Calculations on the surface reaction SiH2N(CH3)2_ads → SiHN(CH3)2_ads + H_ads on single-crystal Mo(111) with RPBE//rev-vdW-DF2 (remark: not checked against measurements) yield a reaction energy (each species adsorbed separately) of -0.21 eV.
Calculations on the reaction cyclo[C(CHC)CH(O)CHCCCH]* → cyclo[C(CH)CH(O)CHCCCH]* + C* on Ru(10-11) with RPBE//rev-vdW-DF2 (remark: not checked against measurements) yield a reaction energy (each species adsorbed separately) of -0.23 eV.